First-principles data

Calculations on yttrium cobalt nickel silicide (Y2CoNiSi4) (Amm2) with DFT (r2SCAN) yield an unscreened free-electron (Drude) plasma energy of 4.61 eV, a smallest eigenvalue of the unscreened plasma frequency tensor of 2.65 eV, an energy of the lowest-lying plasmon of 17.12 eV, a solar-weighted absorptance of an optically thick sample of 47 %, a light transmittance τ_v of a 10 nm layer of 29 % and a width of the hyperbolic region of 0.00 eV.
With DFT (r2SCAN), we obtain for Nb2MnPd (P4/mmm) an unscreened free-electron (Drude) plasma energy of 4.39 eV, a smallest eigenvalue of the unscreened plasma frequency tensor of 2.21 eV, an energy of the lowest-lying plasmon of 14.23 eV, a −Re(ε)/Im(ε) at a wavelength of 633 nm of 0.19, a solar-weighted absorptance of an optically thick sample of 36 % and a light transmittance τ_v of a 10 nm layer of 16 %.
With DFT (r2SCAN), we obtain for barium magnesium platinum germanide (Ba2MgPt3Ge4) (P-4m2) an unscreened free-electron (Drude) plasma energy of 4.36 eV, a smallest eigenvalue of the unscreened plasma frequency tensor of 3.63 eV, an energy of the lowest-lying plasmon of 12.44 eV, a −Re(ε)/Im(ε) at a wavelength of 633 nm of 0.36, a solar-weighted absorptance of an optically thick sample of 42 % and a light transmittance τ_v of a 10 nm layer of 39 %.
With DFT (r2SCAN), we obtain for B11 AgZr an unscreened free-electron (Drude) plasma energy of 4.48 eV, a smallest eigenvalue of the unscreened plasma frequency tensor of 4.19 eV, an energy of the lowest-lying plasmon of 12.72 eV, a solar-weighted absorptance of an optically thick sample of 43 %, a light transmittance τ_v of a 10 nm layer of 17 % and a width of the hyperbolic region of 0.00 eV.
Calculations on CuZnIn2 intermetallic (Amm2) with DFT (r2SCAN) yield an unscreened free-electron (Drude) plasma energy of 8.82 eV, a smallest eigenvalue of the unscreened plasma frequency tensor of 8.08 eV, an energy of the lowest-lying plasmon of 11.58 eV, a −Re(ε)/Im(ε) at a wavelength of 633 nm of 1.3, a solar-weighted absorptance of an optically thick sample of 17 % and a light transmittance τ_v of a 10 nm layer of 14 %.
With DFT (r2SCAN), we obtain for La2CoZnIn intermetallic (P4/mmm) an unscreened free-electron (Drude) plasma energy of 3.89 eV, a smallest eigenvalue of the unscreened plasma frequency tensor of 3.62 eV, an energy of the lowest-lying plasmon of 11.76 eV, a −Re(ε)/Im(ε) at a wavelength of 633 nm of 0.32, a solar-weighted absorptance of an optically thick sample of 38 % and a light transmittance τ_v of a 10 nm layer of 29 %.
With DFT (r2SCAN), we obtain for Au3BiSi (Imma) an unscreened free-electron (Drude) plasma energy of 5.64 eV, a smallest eigenvalue of the unscreened plasma frequency tensor of 3.09 eV, an energy of the lowest-lying plasmon of 10.73 eV, a −Re(ε)/Im(ε) at a wavelength of 633 nm of 0.22, a solar-weighted absorptance of an optically thick sample of 34 % and a light transmittance τ_v of a 10 nm layer of 18 %.
With DFT (r2SCAN), we obtain for GeMn3Si2Ti3 (P-62m) an unscreened free-electron (Drude) plasma energy of 2.33 eV, a smallest eigenvalue of the unscreened plasma frequency tensor of 1.65 eV, an energy of the lowest-lying plasmon of 18.20 eV, a −Re(ε)/Im(ε) at a wavelength of 633 nm of 0.09, a solar-weighted absorptance of an optically thick sample of 46 % and a light transmittance τ_v of a 10 nm layer of 26 %.